Calculated properties

Calculations on SnGe2Te3 (Immm) with r2SCAN+rVV10 (remark: has imaginary modes) yield a softest phonon mode frequency (negative if unstable) of -94 cm⁻¹.